Computed values

crystal & space group & functional & result \\
\hline
ScIrSi & P-62m & r2SCAN meta-GGA & cell volume per atom 15.7 Å³ per atom \\
RbK₂SeF & P4/mmm, No. 123 & r²SCAN+rVV10 & n-type DOS effective mass 0.31 m_e; electron effective density of states (Nc) at 300 K 4.4e+18 cm^-3; E_CB2 − E_CB1 1.08 eV; effective mass of a hole (m*h) 1.5 m_e; density of states effective mass of holes 2.8 m_e; NV (300 K) 1.2e+20 cm^-3 \\